compound  system  theory  remark  energy of the transition state less that on the clean surface, both relative to the gas [eV]
the reaction HCOOH* → HCO* + OH* on Ru(10-15) precovered with 1.2 dmbd per nm²  1.69 nm² cell, dmbd: 2,3-dimethylbutadiene  r²SCAN+rVV10//rev-vdW-DF2  the same calculation in rev-vdW-DF2 missed its lab check on clean surfaces' barriers; the clean surface's cell may differ in width  -0.02
Ir(CH2CHCH2)3(ads) → Ir(CH2CHCH2)2(CH2CCH2)(ads) + H(ads) on Ir(111) at a CH2CHCH2 precoverage of 3.1 nm⁻²  cell cross-section 1.61 nm^2  RPBE//rev-vdW-DF2  it binds differently on the clean surface  2.15
reaction MoHCp(CO)3* + O* → MoH(cyclo[CCHCHCHCH])(CO)3* + OH* on Mo(110) precovered with 11.4 O per nm²  cell cross-section 1.75 nm^2  RPBE//rev-vdW-DF2  the layer has a lower arrangement that the search missed; the barrier may be far too high, as the path may not begin at the reactant's lowest pose; the layer rearranges into a higher form than its reference, and a lower one may exist; the clean surface's cell may differ in width  3.09
reaction Rh(C2H4)2(acac)* → Rh(CH3C(O)CHC(CH2)O)(C2H4)2* + H* on Rh(211) precovered with 5.6 CH3 per nm²  1.78 nm² cell, acac: acetylacetonate  rev-vdW-DF2  this method missed its lab check on clean surfaces' barriers; it binds differently on the clean surface  2.12
the reaction SiH2I2* → SiHI2* + H* on Si-terminated Mo3Si(110) precovered with 5.9 I per nm²  1.35 nm² cell  optB88-vdW//rev-vdW-DF2  the same calculation in rev-vdW-DF2 missed its lab check on clean surfaces' barriers; the layer rearranges into a higher form than its reference, and a lower one may exist; it binds differently on the clean surface  2.32